{"compound": "the reaction cyclo[C(C(C)(CH2))CH(O)CHC(C)CHCH]* → cyclo[C(C(C)(CH2))CH(O)CC(C)CHCH]* + H* on Ru(0001)", "method": "r²SCAN+rVV10//rev-vdW-DF2", "remark": "not checked against measurements", "reaction energy (each species adsorbed separately) [eV]": 0.88}
{"compound": "HCOOH* + I* -> HCOO* + HI* on Mo (321)", "method": "rev-vdW-DF2", "remark": "not checked against measurements", "reaction energy (each species adsorbed separately) [eV]": 1.07}
{"compound": "WHO2Cl* dissociation to WO2Cl* + H* at the (110) surface of tungsten", "method": "optB88-vdW//rev-vdW-DF2", "remark": "this method puts whole depositions too far uphill", "reaction energy (each species adsorbed separately) [eV]": -0.45}
{"compound": "(101) surface of α-cristobalite SiO2 with a single-silanol density of 4.9 nm⁻²", "system": "etch step (*O)2HfF2 + H2O(g) → (*O)HfF2(OH) + *OH (H2O breaking the Hf-O back bond; once the site has reacted with 1 HF; Hf in place of the reacting Si atom; the site also has a dative bond to *OH), supercell cross-section 1.63 nm²", "method": "RPBE//r²SCAN+rVV10", "remark": "not checked against measurements; other bonds change too", "reaction energy (from the separated reactants to the product, at the best site found) [eV]": 0.02}
{"compound": "HCO* dissociation to CH* + O* at the (111) surface of iridium", "method": "r²SCAN+rVV10//rev-vdW-DF2", "remark": "not checked against measurements", "reaction energy (each species adsorbed separately) [eV]": -0.35}